At the DFT-r2SCAN level, FeIr2Be in Fm-3m shows a volumetric mass density of 15.19 g/cm3, a signed distance to the hull of all other phases (positive above) of 22 meV atom⁻¹, a crystal binding energy relative to isolated atoms of 6.05 eV/atom and an electronic density of states at the Fermi level N(E$_{F}$) of 0.35 per eV per atom. According to DFT-r2SCAN, Ba3Ca2O5 in P3 has a volumetric mass density of 5.10 g/cm3, a signed distance to the hull of all other phases (positive above) of 55 meV atom⁻¹ and a crystal binding energy relative to isolated atoms of 5.34 eV/atom. At the DFT-r2SCAN level, TlF2 in R-3m shows a volumetric mass density of 8.04 g/cm3 and a crystal binding energy relative to isolated atoms of 3.28 eV/atom. At the DFT-r2SCAN level, TiGa$_{5}$O$_{4}$ in P-1, triclinic shows a volumetric mass density of 5.04 g/cm3, a signed distance to the hull of all other phases (positive above) of 58 meV atom⁻¹, a crystal binding energy relative to isolated atoms of 4.67 eV/atom and an electronic density of states at the Fermi level N(E$_{F}$) of 0.09 per eV per atom. According to r2SCAN+rVV10, Nb$_{2}$SeO$_{6}$ in P2, monoclinic has a volumetric mass density of 4.83 g/cm3, a signed distance to the hull of all other phases (positive above) of 33 meV atom⁻¹, a crystal binding energy relative to isolated atoms of 6.08 eV/atom and an electronic density of states at the Fermi level N(E$_{F}$) of 0.02 per eV per atom. At the DFT-r2SCAN level, CaF2 in Fm-3m shows a volumetric mass density of 3.22 g/cm3 and a crystal binding energy relative to isolated atoms of 5.53 eV/atom. In the lab, it shows a density of 3.18 g/cm³ (natural) and a cohesive energy of 1548 kJ/mol (enthalpy of atomization). At the DFT-r2SCAN level, BeCN2 in I-4m2 shows a volumetric mass density of 2.15 g/cm3, a signed distance to the hull of all other phases (positive above) of 57 meV atom⁻¹ and a crystal binding energy relative to isolated atoms of 5.79 eV/atom. At the r2SCAN+rVV10 level, AlScP$_{2}$ in Pmm2, orthorhombic shows a volumetric mass density of 2.83 g/cm3, a signed distance to the hull of all other phases (positive above) of 52 meV atom⁻¹, a crystal binding energy relative to isolated atoms of 4.93 eV/atom and an electronic density of states at the Fermi level N(E$_{F}$) of 0.10 per eV per atom.